Calculated properties

When an ordered monolayer of the amine C12H27N (R-NH2 → RNH2*, R = dodecyl) on bare Re(0001) (5.08 molecules per nm², 1 per cell) is calculated with rev-vdW-DF2 (remark: this kind of calculation missed its lab check), the monolayer thickness (from the uncoated surface's top atom to the molecules', not counting H) is 15.7 Å.

We ran rev-vdW-DF2 on an ordered monolayer of the alkyne C12H5F17 (R-C≡CH → RCC* + ½ H2, R = 1H,1H,2H,2H-perfluorodecyl) on pristine Ag(111) (3.47 molecules per nm², 1 per cell) (remark: this kind of calculation missed its lab check) and found that its monolayer thickness (from the uncoated surface's top atom to the molecules', not counting H) is 13.8 Å.